r2SCAN predicts that the beryllium magnesium telluride Be4MgTe5 (I-4m2, #119) (in the Be4CdTe5 lattice) has a theoretical Eg^dir of 2.466 eV.

SevenNet-l3i5 (machine-learned potential) gives ZnCdS4 (P21/c) a polycrystalline shear modulus in the Voigt-Reuss-Hill approximation of 19.90 GPa, a VRH Young's modulus of 53.52 GPa, a ν_VRH of 0.345, a longitudinal acoustic velocity (polycrystalline average) of 4.441 km s⁻¹, an aggregate shear-wave velocity VS of 2.162 km s⁻¹ and a Debye temperature (elastic) of 266.9 K.

rev-vdW-DF2 gives Mo3S2Te4 (P3m1, #156) a cell volume per atom of 23.4 Å³ per atom.

PET-OMat-S (machine-learned potential) predicts that La3TiO4Cl5 (Pnma, #62) (ε_biax = -3% in the (100) plane) has a strain energy Es of 12.86 meV per atom and an average in-plane stress (σxx + σyy)/2 (tensile > 0) of -3.585 GPa.

PBEsol gives Mg6Cd2Zn4Te3Se9 (Pm, #6) a formation energy of -0.79 eV per atom.

SevenNet-l3i5 (machine-learned potential) predicts that Fe7Ru intermetallic (Fm-3m, #225) (remark: without LO-TO splitting) has a highest-frequency Γ mode without LO–TO splitting of 244 cm⁻¹.

LDA gives V3Se4Te2 (P3m1, #156) (magnetic ordering: ferromagnetic) a D(E) averaged from about 0.4 eV below to about 0.4 eV above EF of 0.755 states/eV per atom, a spin polarization around the Fermi energy of -9.17 % and a maximum atom-resolved spin moment of 0.654 μB.

r2SCAN predicts that TaRuCoGa intermetallic (P-42m, #111) has a net magnetic moment μ of 0.25 μB per atom.